Simulation summary

crystal & space group & functional & remark & heat of formation [eV atom⁻¹] \\
\hline
monoclinic Au2InGaO4 & C2/m, monoclinic & r²SCAN & - & -1.22 \\
HfZrTi2Te8 & P2/m & PET-MAD-S 1.6 (machine-learned potential) & doubtful: it includes the strain energy of another functional's geometry & -0.93 \\
In2PSb & R3m & r²SCAN & doubtful: it includes the strain energy of another functional's geometry & -0.24 \\
orthorhombic Pb3HfTi2O9 & Pmm2, orthorhombic & GGA-PBEsol & - & -2.49 \\
orthorhombic BaSrZr2O6 & Pmm2, orthorhombic & GGA-PBE & - & -3.40 \\
rhombohedral HgSiSb2 & R3m, rhombohedral & optB88-vdW & doubtful: it includes the strain energy of another functional's geometry & 0.30 \\
rhombohedral BAl5N6 & R32, rhombohedral & MACE-MPA-0+D3(BJ) (machine-learned potential) & - & -1.27 \\
tetragonal Y2MnTiO6 & P4/mmm, tetragonal & GGA-PBE & - & -2.71 \\